DFT results

| formula | symmetry | system | method | remark | result |
|---|---|---|---|---|---|
| GaIn3P3Sb | Amm2 | neutral P vacancy (next to 1 Ga and 3 In), 32-atom cell, μ_i = μ_i(pure element) | r²SCAN | - | formation enthalpy 2.80 eV |
| YSc2Zn | P4/mmm | Mg substituting for Zn, 1 in 8 | HSE | - | density of states within about 0.4 eV of the Fermi energy 0.884 states/eV per atom |
| CrU2N3 | Immm | - | TM | doubtful | density of states within about 0.2 eV of the Fermi energy 0.929 states/eV per atom; spin polarization around the Fermi energy 34.39 %; maximum local spin moment 1.334 μ_B |
| SnAl2Sr3O9 | P-3m1 | - | r²SCAN | - | density of states within about 0.4 eV of the Fermi energy 0.569 states/eV per atom |
| In3Pd12Sb | P4/mmm | neutral In vacancy (site 2 of 2), periodic cell with 32 atoms | OFR2 | - | density of states within about 0.4 eV of the Fermi energy 0.751 states/eV per atom |
| Bi2YLa | R-3m | (11-20)-oriented surface, slab thickness = 6.8 Å | GGA-PBEsol | - | work function φ 3.64 eV |
| LuNaPo2 | R-3m | - | GGA-PBEsol | without LO-TO splitting | ω_max(Γ) 148 cm-1 |
| AgAu2Sn | Cmc21 | - | r²SCAN | doubtful: the cell and its end members may not have kept one structure | ΔE_mix vs. Cmcm Au3Sn and Cmcm Ag3Sn -12.38 meV per atom |